AgCuAl [Cc] / HSE06 (remark: doubtful: it includes the strain energy of another functional's geometry) / enthalpy of formation -0.09 eV/atom
HfRuNiSi₂ [I-4m2, #119] / GAM / enthalpy of formation -0.90 eV/atom
Cs₆H₄IBr [C2/m, #12] / PET-OMat-S (machine-learned potential) / enthalpy of formation -0.69 eV/atom
CdZn3Se2STe [Cm] / r2SCAN / enthalpy of formation -0.72 eV/atom
Pb₂SiGe₃ [Imm2, #44] / SOGGA11 (remark: doubtful: it includes the strain energy of another functional's geometry) / enthalpy of formation 0.27 eV/atom
Sb₃GaSeS₃Te₂ [Cm, #8] / PET-OMAD-S+D3(BJ) (machine-learned potential) (remark: doubtful: this method may have relaxed the cell to another structure than the given one) / enthalpy of formation -0.31 eV/atom
Cr6AlSi [P4/mmm] / optB88-vdW (remark: doubtful) / enthalpy of formation -0.02 eV/atom
Sn2Pb3Si3 [R3m] / r2SCAN / enthalpy of formation 0.30 eV/atom